CaCo₃V₄O₁₂ in Im3̄, cubic, neutral vanadium monovacancy (v_V), 40-atom simulation cell
functional: r2SCAN meta-GGA
mean outward NN displacement Δr around the defect: 0.159 angstrom
max. displacement of host atoms: 0.387 angstrom

PtCu₄ in I4/m, tetragonal
functional: DFT (PBEsol)
bulk modulus B_0: 191 GPa

B₂AsP in P4̄m2, tetragonal
functional: DFT-LDA
BP–BAs mixing energy (F4̄3m endmembers as reference): 13.78 meV per atom

Rh7Co2 in P-31m, (0001) surface, 12.8 Å film
functional: SevenNet-l3i5 (machine-learned potential)
remark: not the ground state
E_surf: 1.3 J m⁻²

MgLa₂MoO₆ in R3̄, rhombohedral, neutral O monovacancy (VO), 30-atom simulation cell
functional: r2SCAN meta-GGA
remark: doubtful: the average over energy may be far from the value at the Fermi level itself, and can even change the other way
electronic DOS in a window of about ±0.4 eV centered on the Fermi energy: 0.163 states/eV per atom
spin polarization near E_F: 92.86 %

AgAu₃Hg₂O₈ in P1̄, triclinic
functional: HSE12
remark: doubtful: it includes the strain energy of another functional's geometry
Ag₂HgO₄–Au₂HgO₄ mixing energy (I41/a endmembers as reference): -2.399 meV per atom

Zr₂Ta₃Ir(101̄0) surface in P6₃/mmc, hexagonal, 4.8 Å thick
functional: r2SCAN+SOC
workfunction: 3.8 eV

TaCo₂NiSi₅(112̄0) surface in P3m1, trigonal, 7.6 Å thick
functional: DFT (PBEsol)
electronic DOS in a window of about ±0.2 eV centered on the Fermi energy: 0.498 states/eV per atom